Computed values

Within r²SCAN, Zr$_{3}$HfY$_{4}$O$_{14}$ (space group R-3m, #166) (+3% equibiaxial strain in (0001), other strain components zero) is found to have a mean distance to the nearest neighbour of 2.156 Å, a shortest distance from O to its first shell of neighbours of 2.082 Å and a longest distance from O to its first shell of neighbours of 2.323 Å.
Within SCAN+rVV10, Sc$_{6}$SeTe$_{8}$ (space group P3m1, #156) is found to have a computed band gap of 0.70 eV.
zinc polonide (space group F-43m, #216) was studied in HSE, where its computed smallest direct gap equals 0.413 eV, its shear modulus (Hill average) equals 19.28 GPa, its Young's modulus (Hill average) equals 49.93 GPa, its elastic constant C11 equals 57.43 GPa, its elastic constant C12 equals 32.11 GPa and its elastic constant C44 equals 25.56 GPa.
Within r²SCAN, NaZnCdInS4 (space group P1) (P1 order with 60% unlike pairs) is found to have a formation energy of -0.91 eV per atom.
ZrSi$_{2}$O$_{6}$ (space group C2, #5) was studied in r²SCAN, where its mean distance from the Zr site to its 4 nearest neighbours equals 1.958 Å.
Within SevenNet-0 (machine-learned potential), AlBiCu$_{2}$Se$_{4}$ (space group I-42m, #121) is found to have an elastic constant C44 of 15.08 GPa, a Poisson's ratio (Hill average) of 0.389, a longitudinal speed of sound in a polycrystal of 3.385 km/s, a transverse speed of sound in a polycrystal of 1.442 km/s and an elastic Debye temperature of 165.8 K.
Ba2CuFeO3S (space group P4/nmm) (-2.4% biaxial strain in the (100) plane) was studied in MACE-MPA-0 (machine-learned potential), where its energy relative to the unstrained cell equals 8.122 meV/atom and its mean in-plane stress, positive in tension equals -3.333 GPa.
Cd3Zn2STe4 (space group R3m) was studied in Stillinger-Weber (force field), where its lowest optical phonon at the zone centre (negative if imaginary) equals 32.44 cm⁻¹.
BiTiO$_{3}$ (space group Pm-3m, #221) was studied in GGA-PBEsol, where its lowest optical phonon at the zone centre (negative if imaginary) equals -78.98 cm⁻¹.
Within r²SCAN, Zn$_{2}$Zr$_{5}$C$_{3}$ (space group R-3m, #166) is found to have a lattice constant a of 3.325 Å, a lattice constant c of 51.16 Å, a density of 6.333 g/cm³ and a mean distance to the nearest neighbour of 2.435 Å.
Within r²SCAN, Ni$_{12}$Pd$_{3}$Mn (space group P4/mmm, #123) is found to have a density of states within about 0.4 eV of the Fermi level of 1.000 states/eV per atom, a spin polarisation near the Fermi level of -69.70 %, a shear modulus (Hill average) of 90.74 GPa, a Young's modulus (Hill average) of 236.4 GPa, an elastic constant C11 of 277.8 GPa and an elastic constant C12 of 165.9 GPa.
Within LDA, A-type dysprosium oxide (at the lattice parameters of Pm$_{2}$O$_{3}$) is found to have a density of states within about 0.2 eV of the Fermi level of 5.550 states/eV per atom, a spin polarisation near the Fermi level of -100 % and a largest spin moment on one atom of 4.859 μB.
Within r²SCAN, Ta$_{4}$N$_{3}$ (space group I4/mmm, #139) is found to have a volume of 11.8 Å³ per atom.
Within r2SCAN+rVV10, ordered MoS$_{0.5}$Se$_{1.5}$ (space group Cm, #8) (0.5 GPa) is found to have a lattice constant a of 11.76 Å, a lattice constant b of 6.513 Å, a lattice constant c of 8.633 Å, a density of 6.211 g/cm³, a mean distance to the nearest neighbour of 2.481 Å and a shortest distance from Se to its first shell of neighbours of 2.490 Å.
Within LDA, CrKF$_{6}$ (space group R-3, #148) (120° spin spiral) is found to have a largest spin moment on one atom of 0.773 μB and an energy relative to the parallel start of 38.12 meV per Cr atom.
Cd5MgSTe5 (space group Pmm2) was studied in GGA-PBEsol, where its computed band gap equals 0.84 eV.